DFT results

r2SCAN+rVV10 gives wurtzite AlN with Mg on 25% of the cation sites and Ti on 25% of the cation sites (stress-free, one quasi-random Al24Mg12Ti12N48 cell) (remark: not checked against measurements) a unit-cell edge length a of 3.230 angstrom and a c of 5.011 angstrom.